compound, space group, case, theory, result
Y₂La₂O₄TeSe, "Amm2, No. 38", "biaxially strained by +2% in the (001) plane, cell otherwise fixed", GAM, calculated lowest direct band-gap energy E_dir 1.752 eV
WSSe, "P6̄m2, No. 187", sheared by +3.6% between the [11̄00] and [0001] axes, SevenNet-0+D3(BJ) (machine-learned potential), lowest zone-center optical phonon frequency (negative if imaginary) 13.50 cm-1